Calculated properties

[DFT-PBEsol] AlBi2S4I [C2/m]: formation energy per atom = -0.66 eV atom⁻¹
[SCAN+rVV10] calcium lithium arsenide (CaLiAs) [P-6m2]: formation energy per atom = -1.05 eV atom⁻¹
[rSCAN] SnSiO4 [P312], P312 order with 12% unlike pairs (remark: doubtful: it includes the strain energy of another functional's geometry): formation energy per atom = -2.22 eV atom⁻¹
[DFT-PBEsol] Al3MnY3SiGe [P-6], spins ferromagnetic: formation energy per atom = -0.66 eV atom⁻¹
[DFT (r2SCAN)] intermetallic TiHf5NiPt [Pmm2]: formation energy per atom = -0.29 eV atom⁻¹
[MACE-MPA-0 (machine-learned potential)] Ru3Co2Al5 [R-3m]: formation energy per atom = -0.65 eV atom⁻¹
[DFT-PBEsol] Fe7Pb [I4/mmm]: formation energy per atom = 0.21 eV atom⁻¹
[LAK] GeSSe [P63mc] (remark: doubtful: it includes the strain energy of another functional's geometry): formation energy per atom = -0.11 eV atom⁻¹